Within DFT-r2SCAN, an O atom (bonded to 1 In, 1 Ga and 1 Zn; 2.64 Å from the defect) at interstitial H (charge -1; as H on metal; nearest metals Zn at 1.7 Å, Zn at 1.9 Å, In at 2.2 Å, Ga at 2.7 Å and Ga at 3.1 Å) in amorphous InGaZnO4 (cooled at 3 K/ps) (remark: not checked against measurements; a learned potential made the glass; usually not the lowest form at this charge; includes a lasting rearrangement of the glass; without the cell's charged background, about 0.2 eV higher per unit of positive charge; with the core hole its sign may differ) is found to have an initial-state O 1s binding energy relative to the average for oxygen in the defect-free film of -0.53 eV and a change in the atom's initial-state O 1s binding energy on introducing the defect of -0.12 eV.